Calculated properties

According to CCSD(T)//ωB97X-D3(BJ), dissociative electron attachment to gas-phase SnCl2I2 yielding SnCl2I⁻ + I (remark: not checked against measurements) has a minimum energy thermochemically required for the reaction at 0 K of -1.68 eV. At the B2GP-PLYP-D3(BJ)//ωB97X-D3(BJ) level, dissociative electron attachment to gas-phase BH2(PH3) yielding BH(PH3)⁻ + H (remark: not checked against measurements) shows a minimum energy thermochemically required for the reaction at 0 K of 3.79 eV. According to r2SCAN-D4//ωB97X-D3(BJ), electron-impact dissociative attachment of AsOCl gas forming AsCl and O⁻ (remark: not checked against measurements) has a minimum energy thermochemically required for the reaction at 0 K of 3.72 eV. At the PBE0-D3(BJ)//ωB97X-D3(BJ) level, neutral THF loss from gaseous Ru(CO)3(thf) upon electron attachment to give Ru(CO)3⁻ (thf: tetrahydrofuran) (remark: not checked against measurements) shows a minimum energy thermochemically required for the reaction at 0 K of -0.58 eV. According to r2SCAN-D4//ωB97X-D3(BJ), the gas-phase dipolar dissociation e⁻ + OsO → Os⁺ + O⁻ + e⁻ (remark: not checked against measurements; a ground state's spin is unsure; lacks the spin-orbit correction) has a minimum energy thermochemically required for the reaction at 0 K of 12.31 eV. At the B2GP-PLYP-D3(BJ)//ωB97X-D3(BJ) level, the gas-phase electron-impact dissociative ionization e + ZnH(OH) → Zn(OH)⁺ + H + 2e (remark: not checked against measurements) shows a minimum energy thermochemically required for the reaction at 0 K of 12.02 eV. According to r2SCAN-D4//ωB97X-D3(BJ), the gas-phase electron-impact dissociative ionization MoH(CO)5 + e⁻ → CO⁺ + MoH(CO)4 + 2e⁻ (remark: not checked against measurements) has a minimum energy thermochemically required for the reaction at 0 K of 15.39 eV. According to ωB97M-V//ωB97X-D3(BJ), the gas-phase dissociative ionization e⁻ + GaHBr → GaBr⁺ + H + 2 e⁻ (remark: not checked against measurements) has a minimum energy thermochemically required for the reaction at 0 K of 10.55 eV. According to B2GP-PLYP-D3(BJ)//ωB97X-D3(BJ), dissociative electron ionisation of isolated Mo(C2H4) (products: Mo, C2H4⁺, 2 e⁻) (remark: not checked against measurements) has a minimum energy thermochemically required for the reaction at 0 K of 11.16 eV. According to B2GP-PLYP-D3(BJ)//ωB97X-D3(BJ), the gas-phase dissociative ionization e⁻ + ScS → Sc⁺ + S + 2 e⁻ (remark: not checked against measurements) has a minimum energy thermochemically required for the reaction at 0 K of 11.31 eV. According to r2SCAN-D4//ωB97X-D3(BJ), the gas-phase dissociative ionization e⁻ + HfPh(OMe)3 → HfPh(OMe)2⁺ (rearranged) + OCH3 + 2 e⁻ (remark: not checked against measurements) has a minimum energy thermochemically required for the reaction at 0 K of 10.73 eV. According to B2GP-PLYP-D3(BJ)//ωB97X-D3(BJ), dissociative electron ionisation of isolated Sc(NH2) (products: Sc, NH2⁺, 2 e⁻) (remark: not checked against measurements; spin-contaminated) has a minimum energy thermochemically required for the reaction at 0 K of 14.65 eV. According to B2GP-PLYP-D3(BJ)//ωB97X-D3(BJ), the gas-phase dissociative ionization e⁻ + tmeda → CH3NCH2CH2N(CH3)2⁺ (rearranged) + CH3 + 2 e⁻ (parent molecule: tetramethylethylenediamine) (remark: this method's mean absolute error is over its lab check's limit) has a minimum energy thermochemically required for the reaction at 0 K of 7.97 eV. According to r2SCAN-D4//ωB97X-D3(BJ), the gas-phase dissociative ionization e⁻ + WF6(PMe3) → WF5(PMe3) + F⁺ + 2 e⁻ (remark: not checked against measurements) has a minimum energy thermochemically required for the reaction at 0 K of 21.88 eV. At the PBE0-D3(BJ)//ωB97X-D3(BJ) level, the CF3⁻ + BCl2 fragmentation channel in DEA to gaseous B(CF3)Cl2 (remark: not checked against measurements) shows a minimum energy thermochemically required for the reaction at 0 K of 2.58 eV. At the B2GP-PLYP-D3(BJ)//ωB97X-D3(BJ) level, the process In(O2CH)3(g) + e⁻ → In(O2CH)2(g) + O2CH⁺(g, rearranged) + 2e⁻ (remark: not checked against measurements) shows a minimum energy thermochemically required for the reaction at 0 K of 11.65 eV. At the r2SCAN-D4//ωB97X-D3(BJ) level, the gas-phase ion-pair formation e⁻ + AlMe(PH3) → Al(PH3)⁺ + CH3⁻ + e⁻ (remark: not checked against measurements) shows a minimum energy thermochemically required for the reaction at 0 K of 8.29 eV. According to B2GP-PLYP-D3(BJ)//ωB97X-D3(BJ), electron-impact ion-pair formation from gas-phase Al(SiH3)Cl yielding AlCl⁺ and SiH3⁻ (remark: not checked against measurements) has a minimum energy thermochemically required for the reaction at 0 K of 8.92 eV. According to PBE0-D3(BJ)//ωB97X-D3(BJ), the gas-phase electron-impact dissociative ionization e + CF3Br → CF3⁺ + Br + 2e has a minimum energy thermochemically required for the reaction at 0 K of 12.00 eV. At the CCSD(T)//ωB97X-D3(BJ) level, ion-pair production in the gas phase (e + CHClI → CHCl⁺ + I⁻ + e) (remark: not checked against measurements) shows a minimum energy thermochemically required for the reaction at 0 K of 8.50 eV. According to PBE0-D3(BJ)//ωB97X-D3(BJ), the gas-phase dissociative electron attachment e⁻ + MoCpBr2 → MoCpBr + Br⁻ (remark: not checked against measurements) has a minimum energy thermochemically required for the reaction at 0 K of 0.14 eV. At the PBE0-D3(BJ)//ωB97X-D3(BJ) level, ion-pair production in the gas phase (e + NbF2Cl → NbF2⁺ + Cl⁻ + e) (remark: not checked against measurements) shows a minimum energy thermochemically required for the reaction at 0 K of 8.96 eV. According to r2SCAN-D4//ωB97X-D3(BJ), the gas-phase ion-pair formation e⁻ + W(iPr)F5 → WF5⁻ + iPr⁺ + e⁻ (remark: not checked against measurements) has a minimum energy thermochemically required for the reaction at 0 K of 7.27 eV. According to ωB97M-V//ωB97X-D3(BJ), the gas-phase dissociative electron attachment e⁻ + SrMe → Sr + CH3⁻ (remark: not checked against measurements) has a minimum energy thermochemically required for the reaction at 0 K of 1.28 eV.